Calculated properties

At the PET-OMAD-S (machine-learned potential) level, Pb2Hg4Se3S3 (P1) shows a G_Hill of 7.31 GPa, an E_VRH of 20.15 GPa, a Poisson's ratio (Hill) of 0.378, a polycrystalline longitudinal sound velocity of 2.247 km s⁻¹, an aggregate shear-wave velocity VS of 0.994 km s⁻¹ and a Debye characteristic temperature from elastic data of 108.7 K.
At the PET-OMat-S+D3(BJ) (machine-learned potential) level, CdSb2S4 (C2/m) shows a G_Hill of 14.68 GPa, an E_VRH of 37.59 GPa, a max. Γ phonon freq. (computed cell) of 312.1 cm⁻¹ and a Poisson's ratio (Hill) of 0.280.
According to PET-OMAD-S (machine-learned potential), CuAgPS4 (I-4) has a G_Hill of 9.46 GPa, an E_VRH of 26.48 GPa, a second-order elastic constant C11 of 53.84 GPa, a second-order elastic constant C12 of 34.67 GPa, a second-order elastic constant C13 of 42.13 GPa and a second-order elastic constant C33 of 48.91 GPa.
At the MACE-MPA-0 (machine-learned potential) level, Pd2HfO6 (P-31m) shows a G_Hill of 79.47 GPa, an E_VRH of 210.3 GPa, a second-order elastic constant C11 of 310.8 GPa, a second-order elastic constant C12 of 156.3 GPa, a second-order elastic constant C13 of 160.6 GPa and a second-order elastic constant C33 of 226.8 GPa.
According to PET-OMat-S (machine-learned potential), GaIn4PAs4 (R3m) has a G_Hill of 27.94 GPa, an E_VRH of 71.17 GPa, a second-order elastic constant C11 of 93.39 GPa, a second-order elastic constant C12 of 33.01 GPa, a second-order elastic constant C13 of 28.66 GPa and a second-order elastic constant C33 of 104.4 GPa.
At the DFT-PBEsol level, Al2GaB2Sb5 (R3m) shows a G_Hill of 35.91 GPa, an E_VRH of 90.73 GPa, a second-order elastic constant C11 of 109.6 GPa, a second-order elastic constant C12 of 37.84 GPa, a second-order elastic constant C13 of 34.13 GPa and a second-order elastic constant C33 of 147.3 GPa.
At the PET-OMat-S (machine-learned potential) level, NaAlS2 (C2/c) shows a G_Hill of 12.37 GPa, an E_VRH of 30.45 GPa, a max. Γ phonon freq. (computed cell) of 497.4 cm⁻¹, a Poisson's ratio (Hill) of 0.231, a polycrystalline longitudinal sound velocity of 4.154 km s⁻¹ and an aggregate shear-wave velocity VS of 2.457 km s⁻¹.
At the MACE-MPA-0 (machine-learned potential) level, Al8HfZr3 (P3m1) shows a G_Hill of 82.70 GPa, an E_VRH of 207.3 GPa, a second-order elastic constant C11 of 257.5 GPa, a second-order elastic constant C12 of 82.27 GPa, a second-order elastic constant C13 of 84.34 GPa and a second-order elastic constant C33 of 242.6 GPa.
At the GFN1-xTB (tight binding) level, Ga6PAs5 (C222) shows a G_Hill of 30.38 GPa, an E_VRH of 77.63 GPa, a Poisson's ratio (Hill) of 0.278, an estimated Vickers hardness (empirical correlation) of 4.588 GPa, a polycrystalline longitudinal sound velocity of 4.534 km s⁻¹ and an aggregate shear-wave velocity VS of 2.516 km s⁻¹.
At the rigid-ion Morse (force field) level, CoSr2O3 (Immm) (remark: doubtful: it relaxed to a cell whose proportions differ from the given one's by over 8%) shows a G_Hill of 40.72 GPa, an E_VRH of 104.8 GPa, a Poisson's ratio (Hill) of 0.287, a polycrystalline longitudinal sound velocity of 5.137 km s⁻¹, an aggregate shear-wave velocity VS of 2.808 km s⁻¹ and a Debye characteristic temperature from elastic data of 377.0 K.
According to PET-OMat-S (machine-learned potential), Ta3AsP2 (P-6m2) has a G_Hill of 120.7 GPa, an E_VRH of 298.5 GPa, a second-order elastic constant C11 of 276.8 GPa, a second-order elastic constant C12 of 115.7 GPa, a second-order elastic constant C13 of 134.9 GPa and a second-order elastic constant C33 of 404.5 GPa.
According to MACE-MPA-0 (machine-learned potential), Ti2ZnAl (I4/mmm) has a G_Hill of 65.63 GPa, an E_VRH of 166.9 GPa, a second-order elastic constant C11 of 178.7 GPa, a second-order elastic constant C12 of 83.86 GPa, a second-order elastic constant C13 of 100.8 GPa and a second-order elastic constant C33 of 166.1 GPa.